Calculated properties

Crystal, Symmetry, Case, Functional, Remark, Result
"atomic H adsorbed on Si(111), with one CH3 on each top Si atom", -, coverage 0.87 per nm², r²SCAN+rVV10, "the gap nearly closes, so it's sensitive to the cell and method; at best metastable, as a reacted form is lower in r2SCAN+rVV10; a bond of the surface opens", "min. d(H–Si), adsorbate H to surface Si 1.58 Å"
isolated neutral Se–Re diatomic system, -, "spin treatment: unrestricted, state: lowest found", scalar-relativistic r²SCAN, -, net number of unpaired electrons at 1.4 Å 1; net number of unpaired electrons at 1.5 Å 1; net number of unpaired electrons at 1.6 Å 1; net number of unpaired electrons at 1.8 Å 3; net number of unpaired electrons at 2 Å 5; net number of unpaired electrons at 2.2 Å 5
Si–N scission of a water-solvated silicon nitride cluster (Si(NHSiH₃)F₂-NHSiH₃) by HF in combination with the H₃O⁺ cation, -, "3 extra explicit H2O, [preassociated etchant] = 1 M, associative alternative to the lowest-energy path found", LC-ωPBE-D3(BJ)/SMD//B3LYP-D4, this method missed its lab check; ωB97M-V's Si-N barriers are far below those from measured etch rates, largest free energy barrier at 25 °C measured from the reactants or any preceding minimum 54.7 kJ/mol
H₂S adsorbed on the amorphous Al₂O₃ surface carrying 7.2 OH per square nanometre, -, "non-dissociative adsorption, θ = 0.90 nm⁻²", r²SCAN+rVV10, "one small patch, and a learned potential made the glass; the surface is metastable, as it has a lower form", "energy cost of deforming the surface to its adsorbed geometry 0.05 eV; E_def(adsorbate) 0.02 eV; interaction energy (E_int) of the distorted fragments, adsorbate and surface -0.69 eV; nonlocal vdW term of the adsorption energy -0.12 eV; adsorption-induced change in zero-point energy 0.07 eV; highest normal-mode wavenumber of the adsorbate in the harmonic approximation 2522 cm-1"
clean β-Si₃N₄(0001) surface, -, "surface N atom (bonded to 2 Si, and to C of the adsorbate; 0.4 Å below the adsorbate-free surface's top heavy atom) beside intact adsorbed acetylacetone (enol), surface coverage 0.67 nm⁻²", r²SCAN on r²SCAN+rVV10 geometries, "the surface is metastable, as it has a lower form; at best metastable, as a reacted form is lower", "ground-state Bader charge of N -1.91 e; net Bader charge of the core-ionized nitrogen atom, core-hole charge included -1.53 e"
4H-silicon carbide, -, "interstitial Cu atom (Cuᵢ), polytype 4H, total charge Q = +1", PBEsol, "from a small supercell, whose images affect the defect strongly", nearest-neighbor Cu–C distance (4 C atoms) 1.96 Å; Cu–C bond-stretching stiffness for each of the 4 C atoms closest to Cu 9.6 eV/Å²; nearest-neighbor Cu–Si distance (6 Si atoms) 2.30 Å; Cu–Si bond-stretching stiffness for each of the 6 Si atoms closest to Cu 5.8 eV/Å²
"In-Ga-Zn oxide (amorphous, 2:1:1 metal atomic ratio)", -, "In atom (bonded to 5 O at 2.07 to 2.40 Å), quenched sample no. 4, free of defects", r²SCAN with semicore states, "such values missed their lab check, which had only other elements; a learned potential made the glass; the sign means little, as η is near 1", QCC C_Q for In-115 388 MHz
normal spinel magnesium aluminate, -, Mo substitutional on Mg (MoMg), r2SCAN, the spin is unsure, no. of unpaired electrons for defect charge -2 4; Mo local moment for q = +3 (PAW sphere) 0.80 μ_B; Mo local moment for q = +2 (PAW sphere) 1.66 μ_B; Mo local moment for q = +1 (PAW sphere) 2.46 μ_B; Mo local moment for q = 0 (PAW sphere) 3.17 μ_B; Mo local moment for q = -1 (PAW sphere) 3.72 μ_B
the reaction Ru(CH3)Cp(CO)2* → Ru(CH3)(CO)2* + (Cp)* on Ru(0001), -, -, RPBE//rev-vdW-DF2, this method puts whole depositions too far uphill, ΔE_rxn (species adsorbed separately) -0.80 eV
gaseous P(iPr)Cl2, -, name: dichloro(isopropyl)phosphine, CCSD(T)//ωB97X-D3(BJ), -, vertical IP 9.46 eV
"amorphous Si₂N₂O surface model with NH₂, OH and NH groups at respective areal densities of 1.7, 3.4 and 3.4 nm⁻²", -, "reaction N-H* + Si3H8 → N-SiH2(SiH3)* + SiH4, in-plane cell area 1.18 nm²", r²SCAN+rVV10, not checked against measurements; its edge-sharing tetrahedra may be unusually reactive; one patch of a glass that a learned potential made; the slab has a lower form, "ΔEr for forming the adsorbed products from the non-interacting reactants -0.72 eV; overall reaction energy, separated reactants to separated products -0.46 eV; energy cost of desorbing the volatile by-product 0.27 eV"
cubic cobalt monosilicide (CoSi), "P2₁3, #198", "(3 1 0) surface plane, outer planes as cut: Si/Si/Co/Si at depths of 0.0/0.2/0.3/0.6 Å", optB88-vdW//rev-vdW-DF2, not checked against measurements, surface energy (at mid-range chemical potentials) 2.11 J m-2
bare (0001) face of cobalt, -, "reaction Ru(EtCp)2 → Ru(EtCp)* + EtCp* (Ru(EtCp)2 = bis(ethylcyclopentadienyl)ruthenium), in-plane cell area 0.84 nm²", RPBE//r²SCAN+rVV10, not checked against measurements, "energy of the adsorbed products relative to the separated reactants, with surface annealing 0.94 eV"
Si₃₂P₄O₇₄ supercell representing PSG with Si/P = 8, -, "reaction P-O + HCl → P-Cl + H-O of one molecule with one P-O bond, at one 1.57 Å bond picked as typical, with the attacked P bonded to 4 O, and the leaving O to 1 P and 1 Si at an angle of 122° to the bond, before the molecule comes", r²SCAN+rVV10, the glass is a bond-switching model, net atomic charge on the attacked P (Bader) 3.77 e; Bader charge on the leaving O atom -1.59 e
monoclinic hafnium oxide, -, "Na substitutional on Hf (NaHf), defects of charge -3 at 1×10²⁰ cm⁻³, no scattering by free electrons or holes, mean over crystal directions", r²SCAN + T-matrix and Boltzmann transport, this method missed its lab check on dopants that give free carriers; the defect's scattering is probably a little low; the host's anharmonic force constants fit less well than usual, reduction in lattice thermal conductivity at 300 K 21 %; added lattice thermal resistivity Δ(1/κL) at 300 K 20 m K/kW
P substituting for Al at the Σ3 (111)[1-10] symmetric tilt grain boundary in CsCl-type NiAl, -, 1.76 solute atoms per nm², r²SCAN + Landauer transport, this method missed its lab check on pure metals' clean boundaries; may not be converged, excess specific resistance relative to the clean boundary 0.092 fΩ m²; specific resistance 0.791 fΩ m²; 1 − T̄ (T̄ = mean electron transmission probability) 46.1 %; G/A (Landauer) 0.5826 ×10¹⁵ S/m²
Al2Sc, Fd-3m, 0.2 at.% excess Al, RPBE + transition-state theory with r²SCAN vibrations, the same calculation in r2SCAN missed its lab check on diffusion in compounds; a lower path may exist, "diffusion activation energy Q of Sc for net transport, not tracer diffusion, at 300 °C 1.74 eV; log10 D_Sc (cm²/s) at 100 °C, net transport, not tracer -27.3; log10 D_Sc (cm²/s) at 300 °C, net transport, not tracer -19.1; log10 D_Sc (cm²/s) at 400 °C, net transport, not tracer -16.8"
bare anatase TiO2(101), -, "etch step *Ti + *OH + HF(g) → *Ti-F + H2O(g) (HF turning OH into H2O; once the site has reacted with 1 HF), 1.16 nm² cell", ωB97M-V//r²SCAN+rVV10, not checked against measurements; the barrier may be largely the molecule's release from another site, Ea from the adsorbed state 0.42 eV; apparent activation barrier relative to the separated reactants -0.32 eV; reverse activation energy from the adsorbed products 0.59 eV
adsorbate-free Ir (111) facet, -, "O atom (bonded to C, and to Ir of the surface; accepting an H bond from O) of intact adsorbed hexafluoroacetylacetone (enol), surface coverage 0.98 nm⁻²", PBEsol ΔSCF on r²SCAN+rVV10 geometries, "its lab check passed, but had no case like this", Fermi-referenced O 1s XPS binding energy calibrated to a single measured peak 530.63 eV
cubic copper (Cu), "Fm3̄m, #225", "free-standing 1.86 nm thick (111) film, thickness: 9 atomic layers, top-side adsorbate: ordered O at 9 atoms/nm², temperature: 300 K, transport direction: [101̄]", PBEsol on rescaled r²SCAN geometries, not checked against measurements; functionals differ widely on its moments, ballistic conductance per unit width G/W 20.1 G₀/nm; ballistic conductance normalised to cross-sectional area 0.840 ×10¹⁵ S/m²; ballistic G/A as a fraction of the bulk value 0.710; conductivity relative to bulk at the same constant relaxation time 0.500; ballistic conductance ratio G/G_clean (same crystallographic direction) 0.702
gas-phase addition pathway from MoO₂Cl₂ + N₂H₄ to MoO(NH₂NH)(OH)Cl₂, -, -, transition-state theory with Eckart tunneling on ωB97M-V//ωB97X-D3(BJ), not checked against measurements; may be far slower at low pressure, log10(k∞/cm³ molecule⁻¹ s⁻¹) at 100 °C -23.8; log10(k∞/cm³ molecule⁻¹ s⁻¹) at 200 °C -22.1; log10(k∞/cm³ molecule⁻¹ s⁻¹) at 300 °C -20.8; log10(k∞/cm³ molecule⁻¹ s⁻¹) at 400 °C -19.9
N_i at the (113) twin boundary in TiSi₂ (C54), -, "coverage of 2.79 solute atoms per nm², with c the longest axis and a the shortest", LAK + Landauer transport, the same calculation in r2SCAN missed its lab check on pure metals' clean boundaries; may not be converged, excess specific resistance relative to the clean boundary 0.3 fΩ m²; specific resistance 1.96 fΩ m²; 1 − T̄ (T̄ = mean electron transmission probability) 54.1 %; G/A (Landauer) 0.2768 ×10¹⁵ S/m²
Ru vacancy on the Ru/Si-terminated (211) surface of CsCl-type RuSi, -, ideal bulk termination, RPBE + transition-state theory with r²SCAN vibrations, "the same calculation in r2SCAN missed its lab check on pure metals' adatoms; a lower path may exist; this ideal face wouldn't be stable in equilibrium; an unusually large prefactor, for which the harmonic approximation is untested", base-10 logarithm of the defect diffusion coefficient (cm²/s) across [011̄] at 300 °C -24.8
rutile tin dioxide, "P4₂/mnm, #136", "Ti substitutional on Sn (TiSn), charge state q = 0", PBEsol, -, smallest eigenvalue of the on-site force-constant matrix of Ti 13.0 eV/Å²; intermediate principal on-site spring constant k_mid of titanium 14.4 eV/Å²; largest eigenvalue of the on-site force-constant matrix of Ti 21.3 eV/Å²
perovskite-phase SrTiO₃ with Ca occupying 4 of the Sr sites in 8 formula units, -, "one quasi-random cell, (111) film at 0% biaxial strain, space group P1, pseudocubic axes a ≤ b ≤ c, single domain at 0 K and fixed strain", LDA, "the same calculation in r2SCAN+rVV10 missed its lab check; the perovskite cell's tilts and polarity may come from its cation order; the cell is polar, so this may be a frozen ferroelectric's response; omits the quantum motion that keeps real SrTiO3 non-polar", "large-signal out-of-plane permittivity over ±1 MV/cm 142; P_ind normal to the film (E = 1 MV/cm, stiffer sense) 9.91 μC/cm²; out-of-plane Wst at 1 MV/cm (stiffer field polarity) 4.17 J/cm³"
an isolated pair of neutral Sr and Cd atoms, -, "lowest electronic state found, relative to the separate atoms", scalar-relativistic MP2, "not checked against measurements; less sure, as one determinant describes the pair poorly", E_int at R = 1.6 Å 22.41 eV
third transition state in the aqueous cleavage of the Si-O bond of SiF3-OSi(OH)3 (a cluster model of SiO2) by F⁻ with NH4⁺, -, "3 further explicit waters, etchant at 1 mol/L, its parts already together, associative path; at this point: 2 H transfers", ωB97M-V/SMD//B3LYP-D4, -, Wiberg index of the scissile Si–O bond to the leaving group 0.48; charge of the central Si in Knizia's intrinsic atomic orbital scheme 1.95 e; partial charge on the leaving oxygen from intrinsic atomic orbital analysis -1.00 e
ZrO₂ (polar orthorhombic Pca2₁) doped with Gd on 6.25% of the cation sublattice and charge-balanced by vacancies on 1.56% of O sites, -, "(001) film with εxx = εyy = -2% in the film plane, one quasirandom Zr₃₀Gd₂O₆₃ supercell, monodomain, index 1 for the long axis, index 3 for the polarization direction relative to fluorite", PBEsol, not checked against measurements; functionals disagree widely, "clamped-film piezoelectric coefficient d33,f along the film normal 0.06 pm/V"
bare (110) face of tungsten, -, "reaction W(CO)6 → W(CO)5* + CO*, in-plane cell area 1.13 nm²", RPBE//r²SCAN+rVV10, r2SCAN+rVV10 missed its lab check on barriers; a lower path may exist; other bonds change too; the adsorbed molecule has a nearly broken bond, activation barrier relative to the adsorbed state 0.19 eV
amorphous gallium zinc oxide with an atomic Ga:Zn ratio of 1:2, -, "Ga atom (bonded to 3 O and 1 H; to 4 O without the defect; 1.76 Å from the defect) at an O vacancy holding two H (charge +2; as one H on metal and a hydroxyl; the missing O was bonded to 2 Ga and 1 Zn; nearest metals Ga at 1.8 Å, Ga at 1.9 Å, Zn at 2.3 Å, Zn at 2.7 Å and Zn at 3.6 Å)", LAK on r²SCAN geometries, such values missed their lab check; a learned potential made the glass, ⁷¹Ga C_Q -32.9 MHz
a (100) superlattice of anatase TiO2 and SnO2, -, "1 and 1 cation planes in turn, stress-free, space group Pmma, the ideal anatase cell's axes", LDA, the same calculation in PBEsol on the r2SCAN+rVV10 structure missed its lab check, ε∞ along a 5.58; high-frequency dielectric constant along b 5.11; c-axis electronic dielectric constant 5.03
zincblende boron nitride, -, "interstitial P atom (Pᵢ), 1E20 defects/cc, defect charge +3, free-carrier scattering off", HSE06 (partly with r²SCAN force constants) + T-matrix and Boltzmann transport, "the same calculation in r2SCAN missed its lab check on dopants that give free carriers; the defect's scattering is probably a little low; from a small supercell, whose images affect the defect strongly", κ_lat at 300 K with boundary scattering (L = 20 nm) 48.6 W/(m·K); κ_lat at 300 K with boundary scattering (L = 100 nm) 101 W/(m·K); κ_lat at 300 K with boundary scattering (L = 1000 nm) 175 W/(m·K)